DFT results

[DFT-r2SCAN] CuAuSn in I4/mmm, (112) surface: surface energy γ = 0.76 J m⁻²
[DFT-r2SCAN] Ga-1212 (Sr2YCu2GaO7), (100) surface (remark: may be polar): surface energy γ = 1.32 J m⁻²
[r2SCAN+D4] C4 F12 S2 (102) surface in P21/c, monoclinic: surface energy γ = 0.09 J m⁻²
[DFT-r2SCAN] Li1 Mo1 N2 (10-14) surface in R3m, rhombohedral: surface energy γ = 1.12 J m⁻²
[DFT-r2SCAN] Ga1 Mn5 (010) surface in Cmmm, orthorhombic: surface energy γ = 1.65 J m⁻²
[DFT-r2SCAN] iron trigallide (101) surface in P42/mnm, tetragonal, ISPIN = 1 (remark: may be polar): surface energy γ = 1.61 J m⁻²
[DFT-r2SCAN] B2 La1 Rh3 (11-22) surface in P6/mmm, hexagonal: surface energy γ = 1.54 J m⁻²
[DFT-r2SCAN] hedenbergite (CaFeSi2O6), (110) surface: surface energy γ = 0.85 J m⁻²
[DFT-r2SCAN] Al2O3 in R-3, (12-32) surface: surface energy γ = 1.70 J m⁻² [experiment: Al2O3 (phase not stated): mean surface energy = 0.905 J/m² (face)]
[r2SCAN+rVV10] Ge2 Sb2 Se5 (0001) surface in P-3m1, trigonal: surface energy γ = 0.16 J m⁻²
[DFT-r2SCAN] Gd3 Ni8 Sn4 (10-10) surface in P63mc, hexagonal: surface energy γ = 1.40 J m⁻²
[DFT-r2SCAN] Ti10OsSb5 in I422, (112) surface: surface energy γ = 1.51 J m⁻²
[DFT-r2SCAN] C49 titanium disilicide (101) surface: surface energy γ = 1.72 J m⁻²
[DFT-r2SCAN] Pt6 Si5 (001) surface in P21/m, monoclinic: surface energy γ = 1.56 J m⁻²
[DFT-r2SCAN] Al1 Ni3 Sc3 (130) surface in Cmcm, orthorhombic, ISPIN = 1: surface energy γ = 1.55 J m⁻²
[r2SCAN+U] spinel manganous ferrite (100) surface: surface energy γ = 1.29 J m⁻²
[DFT-r2SCAN] Ba1 Pt3 Si1 (110) surface in P4mm, tetragonal: surface energy γ = 1.01 J m⁻²
[DFT-r2SCAN] chalcopyrite zinc germanium diarsenide (100) surface: surface energy γ = 0.80 J m⁻²
[DFT-r2SCAN] SrAu3Ge in P4/nmm, (100) surface: surface energy γ = 0.67 J m⁻²
[DFT-r2SCAN] chalcopyrite ZnSnAs2 in I-42d, (100) surface: surface energy γ = 0.71 J m⁻²
[DFT-r2SCAN] Fe2 Ga1 Mn1 (112) surface in I4/mmm, tetragonal: surface energy γ = 1.57 J m⁻²
[DFT-r2SCAN] Fe2 O1 Te3 Zn2 (112) surface in P-4m2, tetragonal: surface energy γ = 0.10 J m⁻²
[DFT-r2SCAN] Mg6 S5 Se1 (131) surface in C2/m, monoclinic: surface energy γ = 0.46 J m⁻²
[DFT-r2SCAN] Ba1 Co1 F4 (010) surface in Cmc21, orthorhombic: surface energy γ = 0.34 J m⁻²